Formula	Symmetry	Functional	Total energy with respect to the C2/c structure [meV atom⁻¹]
alpha-quartz SiO2	P3221	PET-MAD-S 1.6 (machine-learned potential)	-8.55